Calculated properties

Compound & Space group & Case & Theory & Remark & Result \\
\hline
C49-TiSi2 & - & Vac_Si⁰ center (8-fold site), 30-atom cell, Ti-rich & DFT (r2SCAN) & - & E_form 0.5 eV \\
Hf2Zr2MoC5 & R3m & neutral Zr vacancy (site 2 of 2), 30-atom cell & DFT-PBEsol & - & D(E) averaged from about 0.4 eV below to about 0.4 eV above E_F 0.413 states/eV per atom \\
MgYCu2 & Fm-3m & Pd_Cu center, 12.5% Pd & rev-vdW-DF2 & - & D(E) averaged from about 0.4 eV below to about 0.4 eV above E_F 0.639 states/eV per atom \\
Sc4Si3GeO14 & P1 & - & DFT-PBEsol & - & hole effective mass (harmonic mean over directions) 1.829 mₑ; energy of mixing ΔE_mix (reference states: Sc2Si2O7 and Sc2Ge2O7, both in space group P21/c) 3.849 meV atom⁻¹ \\
SrPt3Si2 & P63/mmc & neutral Sr vacancy, 36-atom cell & DFT (r2SCAN) & doubtful & D(E) averaged from about 0.4 eV below to about 0.4 eV above E_F 0.414 states/eV per atom \\
ZrVAg (101) & P4/nmm & 11.8 Å film & hybrid DFT (HSE06) & doubtful: it includes the strain energy of another functional's geometry & E_surf 1.7 J m-2 \\
CaTiF6 & R-3 & Ta_Ti center, 1 in 4 & DFT (r2SCAN) & - & calculated maximum bandgap in the neighbourhood of the Fermi energy 5.201 eV; calculated energy separation between the highest filled and lowest empty states 0.000 eV \\
Cs5CuBi2 (10-10) & R-3m & 9.3 Å film & DFT (r2SCAN) & - & vacuum work function 1.9 eV \\
Hf2RuRh & P4/mmm & (110) surface, 4.5 Å film & DFT (LDA) & doubtful: it includes the strain energy of another functional's geometry & E_surf 2.1 J m-2 \\
CuIn & P6/mmm & (10-10) surface, 15.3 Å film & WC & - & vacuum work function 4.2 eV \\
Ag4TeSe5 & I4/m & - & LAK & - & D(E) averaged from about 0.4 eV below to about 0.4 eV above E_F 0.532 states/eV per atom \\
Li4Si2Se5S & Cm & - & DFT-PBEsol & - & calculated density 3.208 g/cc; ⟨d_NN⟩ 2.327 Å; lattice parameter a 7.053 Å; lattice parameter b 12.22 Å; cell length c 6.138 Å; lattice angle β of the conventional cell 91.10 deg \\
CuAsSe2 & Pnma & sheet, 1 layer & HSE06+D3(BJ) & - & E_vac − E_VBM 4.9 eV \\
CuNi3Sn2Sb (010) & Cm & 9.9 Å film & DFT (r2SCAN) & - & D(E) averaged from about 0.2 eV below to about 0.2 eV above E_F 0.612 states/eV per atom \\
HfPd8Al2 (010) & Immm & 10.3 Å film & hybrid DFT (HSE06) & - & D(E) averaged from about 0.2 eV below to about 0.2 eV above E_F 0.208 states/eV per atom \\
Zr2TiS6 & C2/m & - & DFT (LDA) & - & hole effective mass (harmonic mean over directions) 0.295 mₑ \\